First-principles data

With r2SCAN+U+rVV10, we obtain for VTiKBr6 in C2/c, #15 a hole effective mass along a of 15 m₀, a mh* along b of 24 m₀ and a c-axis hole effective mass of 34 m₀. With r2SCAN, we obtain for ZnAu8Cu2 in C2/m, #12 a shortest Cu–Au bond length of 2.67 angstrom and a shortest Au–Zn bond length of 2.71 angstrom. With r2SCAN, we obtain for CuPtCaGe2 in I-4m2, #119 a spectral position of the reflectivity minimum of 510 nm and a reflectance at the dip of 31 %. With r2SCAN, we obtain for In2AgNa3 in Fd-3m, #227 a real part of the dielectric constant at a wavelength of 633 nm of -11 and an absorptive part ε2 of the complex permittivity for 633 nm light of 13. Calculations on AlHS in Pnnm, #58 with HSE06 yield a calculated energy gap of 4.40 eV. Calculations on MnHfV2O6 in P1 with r2SCAN+U yield a Mn 3d PDOS per atom integrated over occupied states of 5.2, a barycentre of the filled part of the Mn 3d band referenced to the valence band edge Ev of -2.93 eV, a Hf 5d PDOS per atom integrated over occupied states of 1.7, a barycentre of the filled part of the Hf 5d band referenced to the valence band edge Ev of -5.31 eV, a V 3d PDOS per atom integrated over occupied states of 3.1 and a barycentre of the filled part of the V 3d band referenced to the valence band edge Ev of -2.50 eV. Calculations on Ga2InMg2 in P4/mbm, #127 with r2SCAN yield an unsigned quadrupole coupling constant (QCC) of In of 86.5 MHz, a maximum indium nuclear quadrupole resonance (NQR) frequency of 14.4 MHz, a principal component of the electric field gradient at the gallium site of -3.96 ×10²¹ V/m², a quadrupole asymmetry parameter for gallium of 0.39, an unsigned quadrupole coupling constant (QCC) of Ga of 16.4 MHz and a maximum gallium nuclear quadrupole resonance (NQR) frequency of 8.39 MHz. Calculations on Hg4CdAs2I4 in P21 with r2SCAN+rVV10 yield a shear modulus of elasticity of 6.3 GPa, a Young modulus of 17.7 GPa, a Poisson's ratio of 0.40, a ρ of 6.94 g/cm³, a bulk modulus (K) of 27.1 GPa and a universal elastic anisotropy (AU) of 0.75. Calculations on Sn2Ga2Mg5 in Cmce, #64 with r2SCAN yield a 450 nm reflectance of 73 %, a 550 nm reflectance of 75 %, a 633 nm reflectance of 77 % and a 650 nm reflectance of 77 %. Calculations on C10H20Br2GeS4 in P2/c, #13 with r2SCAN+rVV10 yield an unsigned quadrupole coupling constant (QCC) of Br of 242 MHz and a maximum bromine nuclear quadrupole resonance (NQR) frequency of 121 MHz. With r2SCAN, we obtain for AuCoSe2 in P63/mmc, #194 a real part of the dielectric constant at a wavelength of 633 nm of 12 and an absorptive part ε2 of the complex permittivity for 633 nm light of 16. Calculations on AuV2 in C2/m, #12 with r2SCAN yield a 46 component of the elastic stiffness tensor in Voigt notation of -1.3 GPa. Calculations on ordered Y3CTe0.5S1.5 in C2/m, #12 with r2SCAN yield a Drude plasma frequency of 2.91 eV, a Fermi-surface rms average of vF of 4.78 ×10⁵ m/s, a ρ·λ of 29.2 ×10⁻¹⁶ Ω m², a lowest free-carrier plasma energy of 2.13 eV, a maximum Drude plasma frequency of 3.47 eV and a resistivity–mean free path product along the best axis of 20.5 ×10⁻¹⁶ Ω m². With r2SCAN, we obtain for RhRu2Ta3 in P4/mmm, #123 an absorption cross section per particle volume (C_abs/V) for a small sphere immersed in water, 400 to 700 nm of 9.3 μm²/μm³ and an absorption cross section per particle volume (C_abs/V) for a small sphere immersed in water, 700 to 1350 nm of 5.0 μm²/μm³. Calculations on Ga2La5 in Ibam, #72 with r2SCAN yield a 450 nm reflectance of 64 %, a 550 nm reflectance of 66 %, a 633 nm reflectance of 64 % and a 650 nm reflectance of 64 %. Calculations on Pd4Ti2ZrAs4 in Pm, #6 with r2SCAN yield a mean atoms-in-molecules (AIM) charge on Zr of 1.73 e, a mean atoms-in-molecules (AIM) charge on Ti of 1.46 e, a mean atoms-in-molecules (AIM) charge on Pd of -0.44 e and a mean atoms-in-molecules (AIM) charge on As of -0.72 e. Calculations on Co3FeMo2 in P63/mmc, #194 with r2SCAN yield an imaginary part of the dielectric constant due to interband transitions at 0.5 eV of 99, an imaginary part of the dielectric constant due to interband transitions at 0.75 eV of 80, an imaginary part of the dielectric constant due to interband transitions at 1 eV of 58, an imaginary part of the dielectric constant due to interband transitions at 1.25 eV of 46, an imaginary part of the dielectric constant due to interband transitions at 1.5 eV of 39 and an imaginary part of the dielectric constant due to interband transitions at 2 eV of 32. With r2SCAN+rVV10, we obtain for PdFeSe4 in C2/m, #12 a magnetic moment of 0.40 μ_B/atom. Calculations on NiMnLa2Si4 in Amm2, #38 with r2SCAN yield a magnetic moment of 0.00 μ_B/atom. Calculations on Na2Te4O9 in P-1, #2 with r2SCAN yield an electron effective mass m* along a direction tilted 25° from the reciprocal axis a* of 1.0 m₀, an electron effective mass me* (22° off the b-axis) of 1.2 m₀ and an electron m* at 14° relative to [1−1−1] of 2.3 m₀. Calculations on Al5ZnLa6 in Cmmm, #65 with r2SCAN yield an imaginary part of the dielectric constant due to interband transitions at 3 eV of 9.9 and an imaginary part of the dielectric constant due to interband transitions at 5 eV of 4.6. Calculations on gamma-Ga with r2SCAN yield an imaginary part of the dielectric constant due to interband transitions at 0.5 eV of 239, an imaginary part of the dielectric constant due to interband transitions at 0.75 eV of 151, an imaginary part of the dielectric constant due to interband transitions at 1 eV of 111, an imaginary part of the dielectric constant due to interband transitions at 1.25 eV of 94, an imaginary part of the dielectric constant due to interband transitions at 1.5 eV of 68 and an imaginary part of the dielectric constant due to interband transitions at 2 eV of 33. Calculations on the 237Np Mössbauer spectrum of Np3ScRb4Te8 in R-3m, #166 with r2SCAN+rVV10 yield a Np isomer shift relative to NpAl2 of 25 mm/s. Calculations on Sc5Se2 in C2/c, #15 with r2SCAN yield a 46 component of the elastic stiffness tensor in Voigt notation of -13.9 GPa.